Simulation summary

When Te on P's site next to a vacancy of Ga in zinc-blende GaP [F-43m] (charge +1, spin 3/2, about C3v symmetry, nucleus: P with 4 Ga at 2.35 to 2.38 Å, 6.68 Å from the atom with the most spin, mean of 3 alike) is calculated with HSE06 hybrid DFT (remark: the ground state is unsure; the isotropic part lacks core polarization), the isotropic hfcc a(³¹P) is 4.81 MHz and the ³¹P dipolar HFC A_dip (A∥ = A_iso + 2A_dip) is 1.57 MHz.